Calculated properties

(12-38) Fe3Co4Ga surface (R-3m) by r2SCAN -> surface energy 2.77 J/m2
(101) LaTeCl surface (Pnma) by r2SCAN+rVV10 -> surface energy 0.69 J/m2
GdAl2 (Fd-3m), (210) surface by r2SCAN -> surface energy 1.44 J/m2
ZnSe (zinc selenide) (P6222), (10-12) surface by r2SCAN+rVV10 -> surface energy 0.49 J/m2; vs observed: ZnSe (F-43m): surface energy = 0.6 J/m² ((110) face, fracture energy, fracture experiments)
(010) Sr2SiS4 surface (P21/m) by r2SCAN -> surface energy 0.38 J/m2
(211) MgIn2SnAs4 surface (I-42m) by r2SCAN+rVV10 -> surface energy 0.82 J/m2
(211) Al2GeSe surface (I-42d) by r2SCAN -> surface energy 0.80 J/m2
(221) Cs2HgAsI6 surface (Fm-3m) by r2SCAN+rVV10 -> surface energy 0.21 J/m2